DFT results

ωB97X-D3(BJ) run on the gas-phase ligand exchange Ni(dmap)2 + AlH3 → NiH(dmap) + AlH2(dmap), dmap: 1-dimethylamino-2-propoxide finished: Ni-H distance (new bond in the first product) = 1.56 Å, Ni-H Mayer bond order (new bond in the first product) = 0.95, Hirshfeld charge on the Ni in the first product = 0.26 e, Al-O distance (new bond in the second product) = 1.75 Å, Al-O Mayer bond order (new bond in the second product) = 1.46, Hirshfeld charge on the Al in the second product = 0.37 e